Simulation summary

polar orthorhombic (Pca21) ZrO2 with Eu on 6.25% of the cation sites and compensating vacancies on 1.56% of the O sites, stress-free, one quasi-random Zr30Eu2O63 cell, uniform polarization reversal with oxygen crossing the cation planes, through Pbcm by HSE06 on r2SCAN+rVV10 geometries (remark: not checked against measurements) -> switching barrier 177.4 meV per formula unit
polar orthorhombic (Pca21) HfO2 with Sc on 6.25% of the cation sites and compensating vacancies on 1.56% of the O sites, (111) film at +3% biaxial strain, one quasi-random Hf30Sc2O63 cell, uniform polarization reversal through the tetragonal structure by PBEsol (remark: not checked against measurements; the tetragonal structure is distorted) -> switching barrier 29.1 meV per formula unit, energy of the reversed state relative to the start, with the dopants left in place 9.7 meV per formula unit, spontaneous polarization (half the charge switched along c) 41.3 μC/cm²
polar orthorhombic (Pca21) HfO2 with Sr on 6.25% of the cation sites and compensating vacancies on 3.12% of the O sites, (111) film at 0% biaxial strain, one quasi-random Hf30Sr2O62 cell, uniform polarization reversal with the polar and spacer layers swapping roles by PBEsol (remark: not checked against measurements) -> switching barrier 65.3 meV per formula unit, energy of the reversed state relative to the start, with the dopants left in place 53.9 meV per formula unit, spontaneous polarization (half the charge switched along c) 46.5 μC/cm²
polar orthorhombic (Pca21) ZrO2 with Al on 3.12% of the cation sites and V on 3.12% of the cation sites, stress-free, one quasi-random Zr30AlVO64 cell, lowest unconstrained path found for polarization reversal in 32 formula units by r2SCAN (remark: not checked against measurements) -> switching barrier 7.6 meV per formula unit
polar orthorhombic (Pca21) HfO2 with Sc on 12.5% of the cation sites and compensating vacancies on 3.12% of the O sites, (111) film at +2% biaxial strain, one quasi-random Hf28Sc4O62 cell, uniform polarization reversal through the tetragonal structure by LDA (remark: not checked against measurements; the tetragonal structure is distorted) -> switching barrier 36.3 meV per formula unit, energy of the reversed state relative to the start, with the dopants left in place 17.5 meV per formula unit, spontaneous polarization (half the charge switched along c) 44.6 μC/cm²
Pca2₁ ZrO2 with Y on 6.25% and V on 6.25% of the cation sites, at zero stress, one Zr28Y2V2O64 SQS realization, spatially uniform switching, roles of polar and spacer layers exchanged by HSE06 on r2SCAN+rVV10 geometries (remark: not checked against measurements; the path passes a structure below both polar states) -> switching barrier 10.9 meV per formula unit
Mg and Si co-doped wurtzite AlN (16.7% and 16.7% of cation sites, respectively), (0001) film, -2% biaxial strain, Al32Mg8Si8N48 SQS cell, homogeneous polarization switching via the h-BN-like structure by HSE06 on r2SCAN+rVV10 geometries (remark: not checked against measurements) -> switching barrier 574.3 meV per formula unit
Pca2₁ Hf0.5Zr0.5O2 with 12.5% Gd on cation sites, compensated by vacancies on 3.12% of O sites, film orientation (111), biaxial strain +2%, one Hf14Zr14Gd4O62 SQS, switching path: uniform, via Pbcm, oxygen through the cation planes by HSE06 on r2SCAN+rVV10 geometries (remark: not checked against measurements; the polar phase is strongly distorted) -> switching barrier 202.9 meV per formula unit
Ca and Ti co-doped wurtzite AlN (16.7% and 16.7% of cation sites, respectively), (0001) film, -2% biaxial strain, one Al32Ca8Ti8N48 SQS, lowest-barrier unconstrained switching path found, 48 f.u. by r2SCAN+rVV10 (remark: not checked against measurements) -> switching barrier 62.3 meV per formula unit
polar orthorhombic (Pca21) ZrO2 with S on 6.25% of the anion sites, mechanically free Zr32O60S4 cell, single-domain switching, spacer layers turning polar and polar layers nonpolar by PBEsol (remark: not checked against measurements) -> switching barrier 98.1 meV per formula unit, energy of the reversed state relative to the start, with the dopants left in place 73.0 meV per formula unit, spontaneous polarization (half the charge switched along c) 54.8 μC/cm²
polar orthorhombic (Pca21) HfO2 with S on 1.56% of the anion sites, mechanically free Hf32O63S cell, single-domain switching, spacer layers turning polar and polar layers nonpolar by LDA (remark: not checked against measurements) -> switching barrier 124.4 meV per formula unit, energy of the reversed state relative to the start, with the dopants left in place 24.4 meV per formula unit, spontaneous polarization (half the charge switched along c) 56.7 μC/cm²
polar orthorhombic (Pca21) Hf0.5Zr0.5O2 with Zn on 3.12% of the cation sites and W on 3.12% of the cation sites, stress-free, one quasi-random Hf15Zr15ZnWO64 cell, uniform polarization reversal with the polar and spacer layers swapping roles by HSE06 on r2SCAN+rVV10 geometries (remark: not checked against measurements; may be too low, as this method's own top may lie elsewhere; another path to the same state is lower) -> switching barrier 30.2 meV per formula unit